| Compound | Space group | Case | Method | Lattice thermal conductivity within one 100 nm grain (a) [W/(m K)] | Lattice thermal conductivity within one 100 nm grain (b) [W/(m K)] | Lattice thermal conductivity within one 100 nm grain (c) [W/(m K)] |
|---|---|---|---|---|---|---|
| monoclinic ordered AgGaSe0.5S1.5 | C2 | 300 K | r2SCAN | 0.65 | 0.64 | 0.67 |
| orthorhombic Sr3GaP3 | Cmce | 300 K | r2SCAN+rVV10 | 1.4 | 1.6 | 1.6 |
| orthorhombic ZrGeTe4 | Cmc21 | 600 K | r2SCAN+rVV10 | 2.8 | 0.32 | 0.95 |
| monoclinic Ba6TeSe3S2 | C2/m | 300 K | r2SCAN+rVV10 | 1.8 | 2.3 | 2.1 |